[DFT (PBE)] AlAsGa4PSb3 in P1, no. 1: Ga4AlAs2Sb3–Ga4AlP2Sb3 mixing energy (Cm endmembers as reference) = -0.245 meV atom⁻¹